HfZrSe4 (space group P-4m2) by LDA (VWN) (remark: doubtful: the gap is so narrow that the bands may be crossed or inverted) → calculated minimum vertical band gap 0.205 eV
GeSiO4 (space group P63mc), under 10 GPa pressure by PBEsol → calculated minimum vertical band gap 4.709 eV